Simulation summary

* Fe dopant on the Zn sublattice at the (21-30)-plane 180° domain wall in wurtzite ZnO, kinked IDB*, kink spacing 2½ cells, migrating by kink motion, charge state +1, one defect per 89 Å² of wall: r²SCAN+rVV10 (remark: not checked against measurements; uncorrected for its images' field, which can attract the wall) binding energy to the wall (positive if they attract) 0.078 eV, size of its energy difference between the two domains 0.000 eV